At the DFT (r2SCAN) level, Co4Ni3Cu (space group P-6m2, hexagonal) shows a formation energy of 0.05 eV per atom. At the HSEsol level, CuNiO2 (space group I4_1/amd, tetragonal) shows a formation energy of -1.03 eV per atom. According to DFT (r2SCAN), HfTa4C3 (space group R-3m, rhombohedral) has a formation energy of -0.79 eV per atom. According to hybrid DFT (HSE06), Na2SeO4 (disodium selenate) (space group Cmcm, orthorhombic) has a formation energy of -1.38 eV per atom. When Na2SeO4 (Fddd) is measured, the formation enthalpy is -1069 kJ/mol (298 K). At the r2SCAN+rVV10 level, Nb(BO3)(TeO3) (space group P3) shows a formation energy of -2.21 eV per atom. According to r2SCAN+rVV10, Ir5Se8 (space group C2/m, monoclinic) has a formation energy of -0.26 eV per atom. At the hybrid DFT (HSE06) level, BaSnGeSbAs (space group R3m) shows a formation energy of -0.46 eV per atom. According to DFT (r2SCAN), SrMg2P2 (space group P-3m1, trigonal) has a formation energy of -1.16 eV per atom.